Simulation summary

According to PBEsol+D3(BJ), Na$_{2}$BiSbO$_{4}$ in C2, #5 (C2-ordered, unlike-pair fraction 67%) (remark: doubtful: it relaxed to a cell whose proportions differ from the given one's by over 8%) has an energy per atom referenced to the C2-ordered phase with 100% unlike pairs of 6.738 meV/atom.
According to DFT (r2SCAN), LuScSi$_{2}$O$_{7}$ in C2/c, #15 (C2-ordered, unlike-pair fraction 33%) (remark: doubtful: a label or description may not fit the structure that was computed) has an energy per atom referenced to the C2-ordered phase with 100% unlike pairs of 9.707 meV/atom.
According to DFT (PBEsol), TeSe in C2, #5 (C2-ordered, unlike-pair fraction 33%) has an energy per atom referenced to the C2-ordered phase with 100% unlike pairs of 49.27 meV/atom.
At the PET-MAD-S 1.6 (machine-learned potential) level, SeS (selenium monosulfide) in P1, #1 (P1-ordered, unlike-pair fraction 33%) (remark: doubtful: it includes the strain energy of another functional's geometry) shows an energy per atom referenced to the C2-ordered phase with 100% unlike pairs of -23.13 meV/atom.
According to PBEsol+D3, MgZnAs$_{2}$O$_{7}$ in C2/m, #12 (C2-ordered, unlike-pair fraction 67%) (remark: doubtful: it includes the strain energy of another functional's geometry) has an energy per atom referenced to the C2-ordered phase with 100% unlike pairs of -2.523 meV/atom.
According to DFT (PBEsol), YScSi2O7 in C2/m (C2 order with 67% unlike pairs) has an energy per atom referenced to the C2-ordered phase with 100% unlike pairs of 0.642 meV/atom.
At the DFT (r2SCAN) level, Cs$_{2}$BiSbO$_{4}$ in C2, #5 (C2-ordered, unlike-pair fraction 33%) (remark: doubtful: it includes the strain energy of another functional's geometry) shows an energy per atom referenced to the C2-ordered phase with 100% unlike pairs of 0.667 meV/atom.
According to WC, ZnCdV$_{2}$O$_{7}$ in C2/m, #12 (C2-ordered, unlike-pair fraction 67%) (remark: doubtful: it includes the strain energy of another functional's geometry) has an energy per atom referenced to the C2-ordered phase with 100% unlike pairs of -2.855 meV/atom.
According to PW91, ZrGe$_{2}$SiO$_{8}$ in P1, #1 (remark: doubtful: it includes the strain energy of another functional's geometry) has an energy per atom referenced to the C2-ordered phase with 100% unlike pairs of -4.330 meV/atom.
According to AM05, ZrGeSi2O8 in P1 (remark: doubtful: it includes the strain energy of another functional's geometry) has an energy per atom referenced to the C2-ordered phase with 100% unlike pairs of -1.287 meV/atom.